Calculated properties

Ti$_{2}$NbRu$_{3}$ (space group P4/mmm, #123), Pd-on-Ru substitution (site 3 of 4), 16.7% Pd-doped
functional: LDA
near-Fermi-level density of states (DOS, window half-width ≈ 0.4 eV): 0.859 states/eV per atom

Pd$_{2}$Au$_{2}$Bi (space group P4/mbm, #127), Ni-on-Au substitution, 1 of 12 replaced
functional: r2SCAN
near-Fermi-level density of states (DOS, window half-width ≈ 0.4 eV): 0.466 states/eV per atom
spin polarization ratio near the Fermi energy: -11.30 %

Ag$_{7}$Al (space group Fm$\bar{3}$m, #225), Si-on-Al substitution, 1 of 4 replaced
functional: r2SCAN
near-Fermi-level density of states (DOS, window half-width ≈ 0.4 eV): 0.230 states/eV per atom

LiTl$_{2}$TiCl$_{6}$ (space group R$\bar{3}$, #148), neutral Ti vacancy, 40-atom supercell
functional: PBEsol
near-Fermi-level density of states (DOS, window half-width ≈ 0.4 eV): 0.007 states/eV per atom
net μ$_{spin}$ per cell: 0.000 μ_B
largest single-site spin moment (m$_{max}$): 0.000 μ_B

Cr2GaC MAX phase (space group P63/mmc), Mg substituting for Ga, 1 in 8
functional: r2SCAN
near-Fermi-level density of states (DOS, window half-width ≈ 0.4 eV): 0.777 states/eV per atom

Ni$_{5}$Sn (space group R32, #155)
functional: r2SCAN
near-Fermi-level density of states (DOS, window half-width ≈ 0.4 eV): 1.140 states/eV per atom
spin polarization ratio near the Fermi energy: -46.07 %
largest single-site spin moment (m$_{max}$): 0.467 μ_B

Ag$_{9}$Al$_{2}$Sn (space group P4/mmm, #123), Ga-on-Al substitution, 1 of 4 replaced
functional: r2SCAN
near-Fermi-level density of states (DOS, window half-width ≈ 0.4 eV): 0.289 states/eV per atom

Zr4SiC2 (space group P21/m), neutral C interstitial, 28-atom cell
functional: r2SCAN
near-Fermi-level density of states (DOS, window half-width ≈ 0.4 eV): 0.415 states/eV per atom

BaLaZn$_{4}$ (space group P6/mmm, #191)
functional: vdW-DF3-opt2
near-Fermi-level density of states (DOS, window half-width ≈ 0.4 eV): 0.800 states/eV per atom

TaNbW$_{4}$ (space group P$\bar{3}$m1, #164)
functional: HSE06
near-Fermi-level density of states (DOS, window half-width ≈ 0.4 eV): 0.423 states/eV per atom

TiPt$_{3}$Te$_{8}$ (space group P$\bar{3}$m1, #164), neutral Te vacancy (site 1 of 4), 36-atom supercell
functional: r2SCAN+D3(BJ)
near-Fermi-level density of states (DOS, window half-width ≈ 0.4 eV): 0.470 states/eV per atom

Ti4Rh3 (space group R-3), neutral Ti vacancy (next to 8 Ti), 28-atom cell
functional: HSE06
near-Fermi-level density of states (DOS, window half-width ≈ 0.4 eV): 0.805 states/eV per atom